compound  case  theory  remark  result
Si-C bond breaking in the Si(CH2SiH3)F2-CH2SiH3 model cluster for SiC or SiCO (etchant: HF, solvent: water)  3 additional explicit water molecules, 1 M etchant, associative mechanism  B3LYP-D4/C-PCM  this method missed its lab check  ΔG(lower → upper point) at T = 25 °C using the barrier-determining pair from ωB97M-V 174.5 kJ mol⁻¹
ZrO2:Sr (Pca2₁, 3.12% cation-site substitution, 1.56% of O sites vacant for charge balance)  (001) growth plane, 0% biaxial strain, disorder represented by a single quasi-random Zr31SrO63 supercell  r2SCAN+rVV10  not checked against measurements  direction-averaged clamped-strain static permittivity 25.2; static dielectric constant normal to the film at fixed strain 27.6; orientationally averaged ε∞ 4.99; clamped static relative permittivity along a (long axis) 21.6; low-frequency dielectric constant along [010], clamped cell 26.3; clamped static relative permittivity along the polar axis c 27.6
Al(CH3)Cl2(a) → AlCl2(a) + CH3(a) on the ruthenium (0001) surface  -  optB88-vdW//rev-vdW-DF2  the same calculation in rev-vdW-DF2 missed its lab check; no saddle, as the path falls straight to the products  maximum energy along the proposed reaction path, relative to the gas-phase reactant -2.08 eV
bare Mo(110)  MoOF4 adsorbed on a full inhibitor layer of aniline (bound by aniline → C6H6N* + ½ H2; 2.6 per nm²), 1.54 nm² cell, gas at 10 Pa  transition-state theory on r2SCAN+rVV10  not checked against measurements; each molecule is taken to wait as the bound ion; the adsorbed precursor is ionized, so this holds only at about one per cell; with estimated vibrations  log10 θeq of the intact molecule at 400 °C, neglecting reactions -0.1
gaseous HfCpCl  name: chloro(cyclopentadienyl)hafnium  r2SCAN-D4//ωB97X-D3(BJ)  a ground state's spin is unsure  electronic energy of the triplet state with respect to the singlet state -0.03 eV
low-cristobalite SiO2(101) with single (non-geminal) silanols at an areal density of 4.9 nm⁻²  ordered monolayer of the aminosilane C12H29NSi (O-H* + R-SiMe2(NMe2) → O-SiMe2R* + HNMe2, R = octyl), grafting density 2.45 molecules/nm², 2 per simulation cell  BEEF-vdW on rev-vdW-DF2 geometries  this kind of calculation missed its lab check; such changes were mostly too negative  WF shift vs. uncoated substrate (flat-band vacuum-level step) -0.76 eV
gaseous CHClBr  name: bromochloromethyl radical  ωB97X-D3(BJ)  -  carbon–hydrogen distance 1.080 Å; carbon–chlorine distance 1.688 Å; carbon–bromine distance 1.848 Å; bond angle ∠(Br–C–Cl) 119 °; bond angle ∠(Br–C–H) 118 °; bond angle ∠(Cl–C–H) 118 °
the reaction CH2CHCHC* → CHCHCHC* + H* on W(110)  -  harmonic transition-state theory on optB88-vdW//rev-vdW-DF2  the same calculation in rev-vdW-DF2 missed its lab check on barriers  log10(k1/s⁻¹), forward step, T = 200 °C 11.2; log10(k1/s⁻¹), forward step, T = 300 °C 11.6; log10(k1/s⁻¹), forward step, T = 400 °C 11.9; log10 of the reverse reaction rate per site in s⁻¹ at unit coverages and 300 °C 3.9